First-principles data

Within r2SCAN with HSE06 band edges, a Na vacancy defect (Vac<sub>Na</sub>) in monoclinic NaSi (C2/c) (site 8f at 0.13 0.09 0.46, in the growth that favours it most) is found to have a formation energy with Fermi level at valence band top (charge 0) of 1.70 eV and a formation energy with Fermi level at valence band top (charge -1) of 1.75 eV.